- a-InGaZnO₄ (low density, 5.24 g/cc), Zn atom (bonded to 4 O; to 3 O without the defect; 2.45 Å from the defect) at interstitial H (charge -1; as a hydroxyl; nearest metals Zn at 2.5 Å, In at 2.5 Å, In at 2.6 Å, Zn at 2.6 Å and In at 3.6 Å): LAK on r2SCAN geometries (remark: such values missed their lab check; a learned potential made the glass; metals trap two of the electrons, and in HSE06 such forms are almost never as stable as charge +1; includes a lasting rearrangement of the glass) ⁶⁷Zn C_Q -12.6 MHz